Calculated properties

According to HSE06, Ru$_2$Pt$_7$ (P$\bar{3}$1m) has a volume of 14.7 Å³ per atom.